compound  system  theory  remark  shortest Mo-N distance from the solute [Å]  shortest Mo-Ru distance from the solute [Å]  net atomic charge of the Mo solute (Bader) [e]  Hirshfeld magnetic moment of the Mo solute [μ_B]  volume of the Voronoi polyhedron around the Mo solute [Å3]
Mo at the coincidence interface of Ru(0001) with β-Si₃N₄(0001)  most stable site, one solute atom per 1.58 nm², matched at 25:3 surface cells, rotated by 30°, Si3N4 strained by 2.6% and 2.6%  r²SCAN  an idealized interface, with no sites tried inside the Si3N4  2.10  2.61  1.02  0.00  14.5